First-principles data

compound; symmetry; theory; calculated bandgap [eV]
K2SnCl4I2; #139; DFT-PBEsol; 1.2